Calculated properties

- monoclinic HfO2, (N_{O}–Sc_{Hf}) defect complex, charge -1, spin 1/2, on the O site with 4 Hf at a mean 2.20 Å, about C1 symmetry, nucleus: Sc with 6 O at 2.02 to 2.24 Å and 1 N at 2.53 Å, part of the defect, 2.53 Å from the atom with the most spin: DFT-HSE06 (remark: transition-metal guests' couplings missed their lab check; this charge is never the stable one) principal ⁴⁵Sc hyperfine value (smallest in size) -4.06 MHz, principal ⁴⁵Sc hyperfine value (middle in size) -4.38 MHz, principal ⁴⁵Sc hyperfine value (largest in size) 15.1 MHz, core-polarization part of the isotropic ⁴⁵Sc hyperfine coupling -2.35 MHz
- TMS-silylated amorphous SiO2 with 2.1 O-SiMe3 and 2.1 OH per nm², surface O atom (bonded to H and Si, and to Hf of the adsorbate; 3.3 Å below the adsorbate-free surface's top heavy atom; one of 2 alike) beside intact adsorbed HfF4, coverage 0.69 per nm²: r2SCAN+rVV10 (remark: one small patch, and a learned potential made the glass; the surface is metastable, as it has a lower form) bond length O-H 0.97 Å, bond length O-Si 1.66 Å, bond length O-Hf (to the adsorbate) 2.32 Å